{"compound": "(001) face of bare monoclinic WO3", "system": "ordered monolayer of the thiol C8H18S (R-SH → RS* + H*, R = octyl, H* on a surface anion), 1-molecule cell, 1.84 molecules/nm²", "method": "optB88-vdW on rev-vdW-DF2 geometries", "remark": "this kind of calculation missed its lab check; such changes were mostly too negative; protons moved, so the layer isn't quite the equation's product", "work function change upon coating (vacuum level shift, no band bending) [eV]": -1.21}
{"compound": "amorphous HfO2 with 6.7 OH per nm²", "system": "reaction O-H* + MoCl5 → O-MoCl4* + HCl at a full inhibitor layer of ethanol (bound by EtOH + OH* → C2H5O* + H2O; 5.9 per nm²), less one molecule per cell,, 1.19 nm² cell, gas at 10 Pa", "method": "transition-state theory on HSE06-D3(BJ)//r2SCAN+rVV10", "remark": "not checked against measurements; from a constrained structure, not a true saddle; its electronic state is in doubt; one patch of a glass that a learned potential made; with estimated vibrations", "Arrhenius parameter E_a for the rate constant from the adsorbed state at 400 °C [eV]": 0.11, "decadic logarithm of the rate coefficient in s⁻¹ for reaction out of the adsorbed state at 400 °C": 9.9}
{"compound": "amorphous SiOCN with 11 at.% H (Si40O40N18C10H14 model)", "system": "reaction Si-N + HCl → Si-Cl + H-N of one molecule with one Si-N bond, one representative bond, length 1.81 Å, reacting Si center with 2 O and 2 N neighbors, departing N with 3 Si at 106° and 127° relative to the bond", "method": "PBE0-D3(BJ) on r2SCAN+rVV10 geometries", "remark": "the glass is a bond-switching model", "calculated band gap E_g at Γ of the pristine host (no molecule present) [eV]": 6.67, "calculated supercell band gap at Γ with the unreacted molecule nearby [eV]": 6.64, "calculated supercell bandgap at the Γ point in the transition state [eV]": 6.20, "calculated supercell band gap at Γ in the product state [eV]": 6.66}
{"compound": "Ni at the Σ3 (112)[1-10] symmetric tilt grain boundary in fcc Cu", "system": "substituting for Cu, 6.39 solute atoms per nm²", "method": "LAK + Landauer transport", "remark": "the same calculation in r2SCAN missed its lab check on pure metals' clean boundaries; the solute hardly binds there; the solute's site lies off the boundary plane; may not be converged", "additional specific resistance due to the solute [fΩ m²]": 0.085, "RA [fΩ m²]": 0.194, "mean reflection coefficient for electrons [%]": 17.9, "area-normalised Landauer conductance, G/A [×10¹⁵ S/m²]": 0.9238}
{"compound": "a-InGaZnO (In:Ga:Zn = 2:1:2)", "system": "Zn atom (bonded to 4 O; 2.67 Å from the defect) at an O vacancy holding two H (charge +2; as one H on metal and a hydroxyl; the missing O was bonded to 1 In, 1 Ga and 2 Zn; nearest metals Zn at 1.8 Å, Zn at 2.0 Å, Ga at 2.2 Å, In at 2.9 Å and Zn at 3.3 Å)", "method": "LAK on r2SCAN geometries", "remark": "such values missed their lab check; a learned potential made the glass", "⁶⁷Zn quadrupolar coupling constant C_Q [MHz]": -22.4}
{"compound": "shorted MIM capacitor with a wurtzite Al0.67Sc0.33N(0001) layer and SrIrO3(001) electrodes (SrO termination)", "system": "8 cation planes thick, ordered alloy with zigzag chains of the rarer cation, cubic perovskite SrIrO3 strained to fit the film, single domain, polarity named as it started, at the interface that the polarization points away from", "method": "r2SCAN+rVV10", "remark": "not checked against measurements; the electrode is strained by up to 5.1%; the film didn't stay uniform, so its phase and any polarization are only the starting ones; an electrode reconstructed; an interface reacted; the film reconstructed here", "area-normalised count of contacts from film scandium to electrode strontium [per nm²]": 10.9, "shortest Sc(film)–Sr(electrode) distance [angstrom]": 3.46, "average Sc(film)–Sr(electrode) bond length [angstrom]": 3.74}
{"compound": "Mo", "space_group": "Im-3m", "system": "Fe_Mo defect", "method": "RPBE", "on-site magnetic moment of the Fe point defect, component along the net moment of the supercell [Bohr magnetons]": 2.53}
{"compound": "amorphous In-Ga-Zn oxide (In:Ga:Zn = 2:1:1)", "system": "H atom (neighbours Zn at 1.62 Å (which has 3 O), Ga at 1.83 Å (4 O); nearest O at 2.45 and 2.65 Å) at interstitial H (charge -1; as H on metal; nearest metals Zn at 1.6 Å, Ga at 1.8 Å, In at 3.0 Å, In at 3.2 Å and Zn at 3.3 Å)", "method": "HSE06 on r2SCAN geometries", "remark": "such values missed their lab check, which had only other elements; a learned potential made the glass; usually not the lowest form at this charge", "²H C_Q [MHz]": 0.081, "quadrupole asymmetry parameter η": 0.03}
{"compound": "reaction CrBr3(g) + e⁻ → CrBr2(g) + Br⁻(g)", "method": "B2GP-PLYP-D3(BJ)//ωB97X-D3(BJ)", "remark": "not checked against measurements", "minimum energy thermochemically required for the reaction at 0 K [eV]": -0.92}
{"compound": "the gas-phase dissociation SiCl2(NHMe2) → SiCl(NHMe2) + Cl", "method": "PBE0-D3(BJ)//ωB97X-D3(BJ)", "remark": "not checked against measurements", "D_0 [eV]": 4.39}
{"compound": "180° domain wall on (100) in polar orthorhombic (Pca21) ZrO2", "system": "with the tetragonal pattern reversed and the polar layers in register, strained across the polar axis by 0% along a and -3% along b", "method": "r2SCAN+rVV10", "remark": "not checked against measurements", "domain-wall energy [mJ/m²]": 152.4, "domain-wall propagation barrier for one step of the whole wall, O crossing the cation plane [mJ/m²]": 33.9, "field that removes the barrier for the whole wall to move at 0 K (with oxygen crossing the cation plane) [MV/cm]": 3.2, "polarization change across the domain wall, with oxygen crossing the cation plane [μC cm⁻²]": 126.9, "expansion across the domain wall [pm]": -4}
{"compound": "diamond cubic Si", "space_group": "Fd-3m", "system": "Cu on Si's site, charge +1, spin 1, about C3v symmetry, nucleus: Si with 4 Si at 2.35 to 2.38 Å, 5.87 Å from the atom with the most spin, mean of 3 alike", "method": "hybrid DFT (HSE06)", "remark": "the ground state is unsure; the isotropic part lacks core polarization", "isotropic hyperfine interaction with the ²⁹Si nucleus [MHz]": -5.26, "²⁹Si anisotropic hyperfine parameter b (with A∥ = a + 2b) [MHz]": -1.79}